DFT results

* Sc2RhZn (Fm-3m), (110) surface, 6.9 Å film: r2SCAN surface energy 1.41 J/m2
* LaPd2GaGe (P4/nmm, No. 129), (1 0 0) facet, 8.6 Å slab: HSE06 (remark: doubtful: it includes the strain energy of another functional's geometry) surface energy 1.18 J/m2
* Co3NiAl3 (R3m), (11-20) surface, 6.6 Å film: r2SCAN (remark: doubtful) surface energy 1.62 J/m2
* BaPt3 (R-3m, No. 166), (11-20) facet, 6.8 Å slab: r2SCAN surface energy 1.36 J/m2